Computed values

the study of adsorption in HSE06 (starting from r2SCAN's structures) gives the (011) facet of potassium copper zinc sulfide K2Cu7ZnS6 (Cmm2) (remark: on one of two sides that nearly tie) a CH3 adsorption energy (HSE06) of 0.66 eV and a difference in adsorption energy (H minus CH3) at the HSE06 level of -1.08 eV.

the study of adsorption in HSE06 (starting from r2SCAN+rVV10's structures) predicts that the (11-20) facet of zinc titanium selenide Zn23TiSe24 (P3m1) has a CH3 adsorption energy (HSE06) of 0.15 eV.